DFT results

Task: estimate the DFT (LDA) result for ferroelectric LiNbO3 (space group R3c) (at 6 GPa) (remark: doubtful).
Answer: me* 1.06 m_0

Task: estimate the DFT-r2SCAN result for AlGaO3 (space group R32).
Answer: me* 0.33 m_0

Task: estimate the DFT-PBEsol result for YTlBr4 (space group Cmmm).
Answer: me* 0.85 m_0

Task: estimate the revTPSS result for monoclinic BaSrTi2O6 (space group Pm, no. 6) (uniaxially strained by +3% along [100]).
Answer: me* 0.68 m_0

Q: What does rSCAN give for monoclinic SnGe2SiO8 (space group Pm, no. 6) (uniaxially strained by -4.5% along [010])?
A: The me* is 0.31 m_0.

Q: What does PBE+D3(BJ) give for thortveitite-type In2Si2O7 ((100) in-plane biaxial strain of +1.5%)?
A: The me* is 0.33 m_0.

Q: What does DFT-PBE give for trigonal ScInAlN3 (space group P3m1, no. 156)?
A: The me* is 0.54 m_0.

Q: What does DFT-PBEsol give for monoclinic Mg5Zn2O7 (space group C2/m, no. 12) (uniaxially strained by +1.5% along [010])?
A: The me* is 0.31 m_0.

Q: What does PBE+D3(BJ) give for orthorhombic Bi2S2ICl (space group Pmn2_1, no. 31)?
A: The me* is 0.38 m_0.

Task: estimate the MS2 result for monoclinic InAl2GaPAs3 (space group Pm, no. 6) ((001) in-plane biaxial strain of +0.5%) (remark: doubtful).
Answer: me* 0.18 m_0

Task: estimate the PBE+D3(BJ) result for rhombohedral Zn2SnSiO6 (space group R3, no. 146) (+2.4% biaxial strain in (0001), no Poisson relaxation).
Answer: me* 0.23 m_0

Q: What does DFT (LDA) give for trigonal Mg4SnSiO8 (space group P3m1, no. 156)?
A: The me* is 0.42 m_0.

Task: estimate the DFT (LDA) result for rhombohedral NaAsF4 (space group R-3m, no. 166) (remark: doubtful).
Answer: me* 1.81 m_0

Q: What does DFT-PBE give for wurtzite CdSe (space group P6_3mc, no. 186)?
A: The me* is 0.06 m_0.
Measurements on it find an electron mass of 0.13 m_e (mean value).

Task: estimate the rev-vdW-DF2 result for orthorhombic PbSnO2 (space group Pma2, no. 28).
Answer: me* 0.37 m_0

Task: estimate the DFT (LDA) result for Ge5Si3 (space group R3m) (+0.75% uniaxial strain along [0001]).
Answer: me* 0.18 m_0